{"formula": "GaSe2", "sg": "P-1", "case": "at T = 300 K", "xc": "r2SCAN+rVV10", "force from third-order IFCs as % of that from second-order IFCs at classical thermal displacements": 19, "percentage share of four-phonon interactions in the scattering of heat-conducting phonons": 15, "coherence contribution to lattice thermal conductivity in percent": 1}
{"formula": "MgAlO(PO4)", "sg": "P21/c", "case": "at 300 K", "xc": "DFT-r2SCAN", "force from third-order IFCs as % of that from second-order IFCs at classical thermal displacements": 13, "percentage share of four-phonon interactions in the scattering of heat-conducting phonons": 9, "coherence contribution to lattice thermal conductivity in percent": 5}